Simulation summary

N on Si's site with added H near the interface of pseudomorphic Si0.75Ge0.25 on Si(001), 0.3 Å into the Si from interface 1 by HSE06 (remark: one site in one model; not checked against measurements) => binding energy (positive if bound) relative to interstitial H 6.8 Å into the Si (Fermi level at the VBM of Si0.75Ge0.25) 1.68 eV, binding energy (positive if bound) relative to interstitial H 6.8 Å into the Si (Fermi level at mid-gap of Si0.75Ge0.25) 2.27 eV, binding energy (positive if bound) relative to interstitial H 6.8 Å into the Si (Fermi level at the CBM of Si0.75Ge0.25) 1.64 eV